Simulation summary

At the RPBE on r2SCAN+rVV10 geometries level, a ferroelectric o-phase (Pca21) Hf₀.₅Zr₀.₅O₂ (001) layer between two grounded W (110) contacts (8-cation-plane ordered-alloy film, bcc W electrodes strained to the film's in-plane lattice, abrupt monodomain model, P referenced to cubic fluorite, top electrode's interfacial plane replaced by Mo, polarization directed toward the top interface) (remark: not checked against measurements) shows a shift of the top interface's electron barrier from the unmodified interface's of -0.38 eV.
At the PBEsol on r2SCAN+rVV10 geometries level, a shorted capacitor of polar (Pca21) Hf0.5Zr0.5O2 (001) between Mo(110) electrodes (8 cation planes thick, ordered alloy, bcc Mo strained to fit the film, abrupt single-domain model, polarization counted from cubic fluorite, with Al in place of the metal of the electrode's first plane at its top interface, polarized away from the top interface) (remark: not checked against measurements; an electrode reconstructed) shows a shift of the top interface's electron barrier from the unmodified interface's of -0.30 eV.